First-principles data

Calculations on 155Gd Mössbauer spectroscopy of CsGdO₂ (R3̄m) with r²SCAN yield an isomer shift against a source in SmPd3 (Gd) of 0.52 mm/s, a quadrupole coupling (Gd) of 9.28 mm/s, a field gradient Vzz (Gd) of 21.1 ×10²¹ V/m² and a field gradient's asymmetry (Gd) of 0.00.